DFT results

When Mn₂TiO₅ in Cmcm, no. 63 is calculated with r2SCAN, the net magnetization is 1.00 μ_B/atom.
When CdZn₂SnSe₂Te₂ in Cmm2, no. 35 is calculated with SevenNet-0+D3(BJ) (machine-learned potential) (remark: doubtful: it relaxed to a cell whose proportions differ from the given one's by over 8%), the incompressibility is 31 GPa.